Simulation summary

| crystal | space group | functional | result |
|---|---|---|---|
| C4H14Cl4N2Sn | P21/c | r2SCAN+rVV10 | electric field gradient (EFG) V_zz at nitrogen nuclei -3.99 ×10²¹ V/m²; asymmetry parameter of the electric field gradient at N 0.44; magnitude of e²qQ/h at the N site 1.97 MHz; highest N NQR frequency 1.70 MHz; electric field gradient (EFG) V_zz at tin nuclei -3.87 ×10²¹ V/m²; asymmetry parameter of the electric field gradient at Sn 0.91 |
| Ca8InAl2 | Immm | r2SCAN meta-GGA | unscreened plasma frequency 2.01 eV; root-mean-square Fermi velocity 3.57 ×10⁵ m/s; product of resistivity and mean free path 46.2 ×10⁻¹⁶ Ω m²; ħω_p,min 1.65 eV; maximum Drude plasma frequency 2.23 eV; ρλ product along the best axis 37.7 ×10⁻¹⁶ Ω m² |
| Ca2MgN2 | P21/c | r2SCAN meta-GGA | shear modulus of elasticity 42.0 GPa; elastic modulus (E) 103 GPa; lateral contraction ratio ν 0.23; volumetric mass density 2.81 g/cm3; inverse volume compressibility 52.8 GPa; universal anisotropy 2.6 |
| Zr3VPt12 | P4/mmm | r2SCAN meta-GGA | magnetization M 0.00 Bohr magnetons per atom |
| BiFe(BO3)2 | R-3 | r2SCAN+U | 6s orbital population per Bi atom (occupied states) 1.9; band center ε_6s − E_VBM of occupied Bi states -8.39 eV; 6p orbital population per Bi atom (occupied states) 1.2; band center ε_6p − E_VBM of occupied Bi states -4.40 eV; 3d orbital population per Fe atom (occupied states) 5.6; band center ε_3d − E_VBM of occupied Fe states -6.22 eV |
| NbP4O12 | C2/c | r2SCAN meta-GGA | closest P–O contact distance 1.45 Å; closest Nb–O contact distance 1.97 Å |
| GeNbTe6 | C2/m | r2SCAN+rVV10 | magnitude of e²qQ/h at the Nb site 51.8 MHz; highest Nb NQR frequency 8.42 MHz |
| Fe6O7F5 | Pm | r2SCAN+U | closest Fe–O contact distance 1.86 Å; closest Fe–F contact distance 2.01 Å |